According to HSE06, CdCu2O3 (P2/m) has a calculated band gap of 0.00 eV. According to PBEsol, the (001) surface of ScNi4As2 (scandium nickel arsenide) (P42/mnm, No. 136) (slab thickness = 3.7 Å) has a calculated band gap of 0.00 eV. According to HSEsol, Ba2CaUO6 (barium calcium uranium oxide) (P21/c, No. 14) has a calculated band gap of 4.19 eV. At the r²SCAN+SOC level, LuZnSn2 intermetallic (P4/nmm, No. 129) shows a calculated band gap of 0.00 eV. At the HSE06 level, the (100) surface of NaLi2AgI4 (sodium lithium silver iodide) (I-42m, No. 121) (slab thickness = 13.2 Å) shows a calculated band gap of 3.57 eV. At the HSE06 level, Si3C (Cmcm) shows a calculated band gap of 0.00 eV. At the r²SCAN+SOC level, the (010) surface of LaPdGa2Si (lanthanum palladium gallium silicide) (Imm2, No. 44) (slab thickness = 12.6 Å) shows a calculated band gap of 0.00 eV. At the HSE06 level, Ba5Se2S2Te (Cm) shows a calculated band gap of 2.71 eV.